monoclinic hafnium oxide (#14), Mo substituting for Hf, charge -1, spin 3/2, about C1 symmetry, nucleus: O with 2 Hf at 2.00 to 2.11 Å and 1 Mo at 2.02 Å, 2.02 Å from the atom with the most spin; PBEsol on HSE06 geometries; Fermi contact hyperfine coupling a_iso of ¹⁷O: 1.79 MHz; uniaxial hyperfine constant b of the oxygen-17 nucleus (A∥ = a + 2b): 1.87 MHz; CQ(¹⁷O): -1.39 MHz; Voronoi atomic spin population ρ: 0.101 electrons
alpha-alumina, Fe substituting for Al, charge +1, spin 1, about C1 symmetry, nucleus: O with 1 Fe at 1.87 Å and 3 Al at 1.88 to 2.03 Å, 1.87 Å from the atom with the most spin, the higher in isotropic coupling's size of 2 such; PBEsol on HSE06 geometries; Fermi contact hyperfine coupling a_iso of ¹⁷O: -1.82 MHz; uniaxial hyperfine constant b of the oxygen-17 nucleus (A∥ = a + 2b): -6.38 MHz; CQ(¹⁷O): -4.24 MHz; Voronoi atomic spin population ρ: 0.045 electrons
α-quartz silica, Zn substituting for Si, charge -1, spin 1/2, about C2 symmetry, nucleus: O with 1 Si at 1.59 Å and 1 Zn at 1.86 Å, with the most spin, mean of 4 alike; DD-PBE0 on HSE06 geometries; Fermi contact hyperfine coupling a_iso of ¹⁷O: -20.1 MHz; uniaxial hyperfine constant b of the oxygen-17 nucleus (A∥ = a + 2b): -34.1 MHz; Voronoi atomic spin population ρ: 0.204 electrons
ordered Hf0.5Zr0.5O2 (#7), Mg substituting for Hf, polar orthorhombic phase, Hf and Zr in alternate (001) planes, charge -1, spin 1/2, about C1 symmetry, nucleus: O with 1 Hf at 1.99 Å, 1 Zr at 2.08 Å and 1 Mg at 2.16 Å, 2.67 Å from the atom with the most spin; PBEsol on HSE06 geometries; Fermi contact hyperfine coupling a_iso of ¹⁷O: -5.80 MHz; uniaxial hyperfine constant b of the oxygen-17 nucleus (A∥ = a + 2b): -14.2 MHz; CQ(¹⁷O): -0.25 MHz; Voronoi atomic spin population ρ: 0.091 electrons
rutile titanium dioxide (#136), Cu substituting for Ti, charge 0, spin 3/2, about C1 symmetry, nucleus: O with 2 Ti at 1.87 to 1.98 Å and 1 Cu at 1.97 Å, 1.97 Å from the atom with the most spin, mean of 2 alike; r2SCAN on HSE06 geometries (remark: a lower, rearranged state exists; in a test radical the isotropic part was over 25% off the all-electron value); Fermi contact hyperfine coupling a_iso of ¹⁷O: -23.3 MHz; uniaxial hyperfine constant b of the oxygen-17 nucleus (A∥ = a + 2b): -6.65 MHz
InGaZnO4 (IGZO) (#10), Se substituting for O, Ga and Zn ordered in rows, charge +3, spin 1/2, on the O site with 1 Ga and 3 In at a mean 2.15 Å, about C1 symmetry, nucleus: O with 1 Zn at 2.00 Å, 2 In at 2.18 to 2.19 Å and 1 Se at 2.28 Å, 2.28 Å from the atom with the most spin; PBEsol on HSE06 geometries (remark: this charge is never the stable one); Fermi contact hyperfine coupling a_iso of ¹⁷O: -81.5 MHz; uniaxial hyperfine constant b of the oxygen-17 nucleus (A∥ = a + 2b): -43.7 MHz; CQ(¹⁷O): -3.80 MHz; Voronoi atomic spin population ρ: 0.285 electrons